{"compound": "Sn3GeSi2N8", "space_group": "Pm", "system": "at 2 GPa", "method": "DFT (r2SCAN)", "maximum first-shell Si–neighbour separation r_max [Å]": 1.824, "ΔV/V [%]": -1.497}